Simulation summary

RuRh2Pt in P4/mmm / SCAN / formation energy -0.06 eV per atom
V4AgAlC2 in P-6m2, No. 187 / r²SCAN / formation energy -0.46 eV per atom